Calculated properties

Within HISS+SOC, BaSrPb4Te6 (C2/m, monoclinic) (ε_[010] = -1.2%, uniaxial) (remark: doubtful: the step to a band edge, which was taken from another method's bands, may not hold here) is found to have a computed lowest direct band-gap energy E_dir of 1.061 eV.

Ga6Sb3SeS2 (C2/m, monoclinic) was studied in GGA-PBEsol, where its computed band gap equals 0.0 eV.